Formula & Case & Theory & Remark & Solution energy (taking up rutile SnO2 and giving off monoclinic ZrO2) [eV per Sn] \\
\hline
unsupported 6-cation-layer (001) slab cleaved from ferroelectric o-ZrO$_{2}$ (Pca21) & Ps ∥ c, 1×2, 2 OH⁻ added on the face the polarization points toward and 2 H⁺ on the opposite face, 1 Sn for Zr per 53 Å² cell, dopants in the middle of the film & LDA on r2SCAN+rVV10 geometries & not checked against measurements & 0.370 \\